Crystal; Case; Method; Remark; Vacuum level at the polarization's positive face minus that at its negative face [eV]
vacuum-separated HfO2 (011) slab containing 12 cation planes and constructed from the non-centrosymmetric orthorhombic structure (space group Pca2_1); c-axis polarization, 37 Å² cell, 3 H2O added to each surface, 1 H⁺ relocated from the positively poled to the negatively poled surface; PBEsol on r²SCAN+rVV10 geometries; "not checked against measurements; some molecules are loosely bound and turn easily; sensitive to the arrangement of H"; -0.01